Mo/N-terminated β-Mo₂N(001) with adsorbed PF₃; r2SCAN+rVV10//rev-vdW-DF2 (remark: the same calculation in rev-vdW-DF2 missed its lab check; some starts fell apart, so it may be short-lived); adsorption energy (negative if bound) -1.83 eV; formation energy (against HF(g), PH3(g) and H2(g)) -3.23 eV
Ir(CH₂CHCH₂)(CO)₃ adsorbed on Si-terminated IrSi(011) (axes b < a < c); RPBE//rev-vdW-DF2 (remark: the same calculation in rev-vdW-DF2 missed its lab check); adsorption energy (negative if bound) -1.02 eV; formation energy (against Ir(s), CH4(g), H2O(g) and H2(g)) 8.90 eV
hexafluorobutadiene adsorbed on amorphous Al2O3 with 7.2 OH per nm², coverage 0.90 per nm², intact; RPBE-D3//r2SCAN+rVV10 (remark: not checked against measurements; one small patch, and a learned potential made the glass; the surface is metastable, as it has a lower form); adsorption energy (negative if bound) -0.57 eV
NH₃ adsorbed on the clean Co(0001) surface, undissociated, 1.19 molecules/nm²; rev-vdW-DF2 (remark: the same calculation in r2SCAN+rVV10 missed its lab check); adsorption energy (negative if bound) -0.90 eV
CH₃CN adsorbate on the Al/Ni-terminated NiAl(110) facet; r2SCAN+rVV10//rev-vdW-DF2 (remark: the same calculation in rev-vdW-DF2 missed its lab check); adsorption energy (negative if bound) -1.38 eV; formation energy (against CH4(g), NH3(g) and H2(g)) 2.45 eV
BuSH adsorbed on amorphous Si3N4 with 4.3 NH2 and 4.3 NH per nm², undissociated, 0.86 molecules/nm²; rev-vdW-DF2//r2SCAN+rVV10 (remark: not checked against measurements; one small patch, and a learned potential made the glass; the surface is metastable, as it has a lower form); adsorption energy (negative if bound) -0.71 eV
MgCp2 adsorbed on bare monoclinic ZrO2(-111), undissociated, 0.75 molecules/nm²; ωB97M-V//r2SCAN+rVV10 (remark: not checked against measurements; partly dissociated, with a bond stretched by over 18%); adsorption energy (negative if bound) -2.19 eV
CH₃C(CH₃)O on the Si/Ti-terminated C54 TiSi₂(131) surface (a < b < c setting); RPBE//rev-vdW-DF2 (remark: the same calculation in rev-vdW-DF2 missed its lab check); adsorption energy (negative if bound) -0.98 eV; formation energy (against CH4(g), H2O(g) and H2(g)) 2.20 eV
H2S adsorbed on hydroxylated MgO(111), with 13.1 bridging OH per nm², undissociated, 1.09 molecules/nm²; r2SCAN+rVV10 (remark: not checked against measurements); adsorption energy (negative if bound) -0.34 eV
MoF₅_ads on molybdenum (111); RPBE//rev-vdW-DF2 (remark: the same calculation in rev-vdW-DF2 missed its lab check; some starts fell apart, so it may be short-lived); adsorption energy (negative if bound) -3.46 eV; formation energy (against Mo(s), HF(g) and H2(g)) -4.13 eV
adsorbed HBr on the O-terminated TiN(111) surface, where O fully occupies the next N layer and every third O carries one H, undissociated, 1.08 molecules/nm²; vdW-DF2 (remark: not checked against measurements; an idealized termination; at best metastable, as a reacted form is lower in r2SCAN+rVV10); adsorption energy (negative if bound) -0.28 eV
AlMe2Cl adsorbed on bare amorphous InGaZnO4, coverage 0.86 per nm², intact; r2SCAN+rVV10 (remark: not checked against measurements; one small patch, and a learned potential made the glass; counts from the monomer, though the vapour can be largely dimers; at best metastable, as a reacted form is lower in r2SCAN+rVV10); adsorption energy (negative if bound) -3.03 eV
HNMe2 adsorbed on bare Si0.5Ge0.5(100), with buckled dimers (p(2×2)), coverage 0.82 per nm², intact; rev-vdW-DF2//r2SCAN+rVV10 (remark: the same calculation in r2SCAN+rVV10 missed its lab check; one random arrangement of the alloy); adsorption energy (negative if bound) -1.72 eV
HfCl4 adsorbed on Si(111), with one Cl on each top Si atom, coverage 0.87 per nm², intact; r2SCAN+rVV10 (remark: not checked against measurements); adsorption energy (negative if bound) -0.34 eV
HfCp(NMe2)3 adsorbed on fluorinated wurtzite ZnO(10-10), with 11.9 F per nm², undissociated, 0.50 molecules/nm²; r2SCAN+rVV10 (remark: not checked against measurements; the surface is metastable, as it has a lower form; a bond of the surface opens); adsorption energy (negative if bound) -2.62 eV
CH3C(CH2)CH3 adsorbed on Al-terminated Al3Ti(110); rev-vdW-DF2 (remark: this method missed its lab check); adsorption energy (negative if bound) -0.53 eV; formation energy (against CH4(g) and H2(g)) 2.77 eV